KS₆Br in P1̄ was studied in r2SCAN+rVV10, where its electron effective mass parallel to the layers equals 0.97 mₑ, its electron density-of-states effective mass equals 2.7 mₑ, its 300 K effective density of conduction-band states NC equals 1.1e+20 per cm³, its energy separation to the next conduction band equals 0.03 eV, its mh* equals 1.9 mₑ and its in-plane mh* equals 1.7 mₑ.
Au12In3Al in P4/mmm was studied in r2SCAN meta-GGA, where its bare Drude plasma energy equals 7.69 eV, its minimum unscreened ħω_p over polarizations equals 7.51 eV, its plasmonic quality factor −ε1/ε2 at 633 nm equals 1.2, its solar energy absorption of an opaque layer equals 23 %, its T_vis of a 10 nm film equals 34 % and its bandwidth of hyperbolic dispersion equals 0.00 eV.
Within r2SCAN+rVV10, Rb₄Ce₃DyS₈ in R3̄m is found to have an electron density-of-states effective mass of 0.74 mₑ, a 300 K effective density of conduction-band states NC of 1.6e+19 per cm³, an energy separation to the next conduction band of the same spin of 0.01 eV, a separation between the spin-up and spin-down conduction band minima of 0.04 eV, a density of states effective mass of holes of 18 mₑ and an effective valence band density of states (300 K) of 1.9e+21 per cm³.
Pb₂V₅O₁₂ in P2/c was studied in r2SCAN+U, where its mean net atomic charge of Pb from Bader analysis equals 1.50 e, its mean net atomic charge of V from Bader analysis equals 2.10 e and its mean net atomic charge of O from Bader analysis equals -1.13 e.
MoCoRu2 in P4/mmm was studied in r2SCAN meta-GGA, where its B0 equals 263 GPa.
Within r2SCAN meta-GGA, Gd₂Zr₂O₅Se₂ in I4/mmm is found to have a max. atomic-sphere spin moment ms of 6.93 μB.
NaAl(CO3)(OH)2 in Imma was studied in r2SCAN meta-GGA, where its me*[010] equals 0.55 mₑ, its electron effective mass me* along the a direction equals 0.59 mₑ and its electron effective mass along c equals 0.59 mₑ.
Ca₂YNbO₆ in C2/m was studied in r2SCAN meta-GGA, where its EFG tensor eigenvalue Vzz for Ca equals -2.89 ×10²¹ V/m², its EFG asymmetry (Ca) equals 0.63, its absolute value of eQV_zz/h at the calcium nucleus equals 2.85 MHz, its position of the highest-frequency peak in the calcium NQR spectrum equals 0.585 MHz, its EFG tensor eigenvalue Vzz for Y equals -4.96 ×10²¹ V/m² and its EFG asymmetry (Y) equals 0.50.
Y₅Fe₂Bi in I4/mcm was studied in r2SCAN meta-GGA, where its ⟨V_Bader⟩(Y) equals 20.6 Å3, its ⟨V_Bader⟩(Fe) equals 30.8 Å3 and its ⟨V_Bader⟩(Bi) equals 47.3 Å3.
Mo₂Co₃Ir₃ in Pm was studied in r2SCAN meta-GGA, where its max. atomic-sphere spin moment ms equals 1.57 μB.
Mg8PtGa2 in C2/m was studied in r2SCAN meta-GGA, where its formation energy equals -0.29 eV per atom.
Pr₂MoTe₄O₁₄ in P1̄ was studied in r2SCAN meta-GGA, where its valence-band separation Ev1 − Ev2 equals 0.03 eV.
Within r2SCAN meta-GGA, Fe₃Rh₄ in I4/mmm is found to have an iron 3d occupation number per atom of 6.5, an occupied Fe 3d band centre relative to EF of -3.35 eV, a rhodium 4d occupation number per atom of 8.3 and an occupied Rh 4d band centre relative to EF of -2.81 eV.
Within r2SCAN meta-GGA, Na₃BiHg₂O₆ in C2/m is found to have a formation energy of -1.12 eV per atom.
Within r2SCAN meta-GGA, PdCu₂Au in P4/mmm is found to have an atomic volume of 13.8 Å^3/atom.
Within r2SCAN meta-GGA, BaSrGa4O8 in Imm2 is found to have an elastic stiffness C11 of 136 GPa, an elastic stiffness C12 of 53.7 GPa, an elastic stiffness C13 of 48.2 GPa, an elastic stiffness C22 of 171 GPa, an elastic stiffness C23 of 69.7 GPa and an elastic stiffness C33 of 139 GPa.
Within r2SCAN+rVV10, CrSCl (chromium thiochloride) in R3m is found to have a calculated Eg^dir of 2.04 eV.
ordered Na₀.₅Li₀.₅InI₂ in P2/m was studied in r2SCAN+rVV10, where its energy above the convex hull equals 54 meV/atom, its cohesive energy per atom equals 2.65 eV per atom, its volumetric mass density equals 4.52 g cm⁻³ and its SOC-corrected formation energy equals -0.901 eV per atom.
Ti₃NbC₂ in R3̄m was studied in r2SCAN meta-GGA, where its G-modulus equals 41.3 GPa, its elastic modulus (E) equals 114 GPa, its ν equals 0.38, its volumetric mass density equals 5.36 g cm⁻³, its B equals 158 GPa and its universal anisotropy index A^U equals 37.
Within r2SCAN meta-GGA, NiRh₂Pt₆ in C2/m is found to have a worst-axis ρ0λ of 18.2 ×10⁻¹⁶ Ω m².
LaAu11Sn in C2/m was studied in r2SCAN meta-GGA, where its interband imaginary permittivity ε″ at 3 eV equals 9.3 and its interband imaginary permittivity ε″ at 5 eV equals 5.4.
MgPd₂Ag in P4/mmm was studied in r2SCAN meta-GGA, where its interband imaginary permittivity ε″ at 3 eV equals 9.4 and its interband imaginary permittivity ε″ at 5 eV equals 4.5.
Within r2SCAN meta-GGA, CaLaCu₂O₅ in P4/mmm is found to have a DOS at EF of 0.070 per eV per atom.
ordered Rb₀.₅K₀.₅BH₄ in R3̄m was studied in r2SCAN meta-GGA, where its energy above the convex hull equals 1 meV/atom, its cohesive energy per atom equals 3.18 eV per atom and its volumetric mass density equals 1.66 g cm⁻³.